First-principles data

## Zr4GaC3 (space group P63/mmc), neutral C vacancy (site 1 of 2), 48-atom cell, from the pure elements
hybrid DFT (HSE06) results
remark: doubtful: it includes the strain energy of another functional's geometry
formation energy: 1.9 eV

## TiPdAl (space group P63/mmc), neutral Al vacancy, 36-atom cell, from the pure elements
hybrid DFT (HSE06) results
remark: doubtful: it includes the strain energy of another functional's geometry
formation energy: 2.3 eV